Computed values

- amorphous SiO2 surface with a coverage of 4.1 OH/nm², etch step (*O)3SiCl + HCl(g) → (*O)2SiCl2 + *OH (HCl breaking the Si-O back bond), at the Si that starts bonded to O at 1.61, O at 1.62, O at 1.64 and Cl at 2.04 Å, whose 1.64 Å bond breaks, 1.45 nm² cell: r²SCAN+rVV10 (remark: one patch of a glass that a learned potential made; one site of one small amorphous model; the reference surface relaxed to a lower form; the surface is metastable, as it has a lower form; charges from the smooth valence density) Bader charge of the reacting O atom at the transition state -1.55 e, Bader charge of the reacting Si atom at the transition state 3.11 e, Bader charge of the reacting Cl atom at the transition state -0.68 e, Bader charge of the reacting H atom at the transition state 0.66 e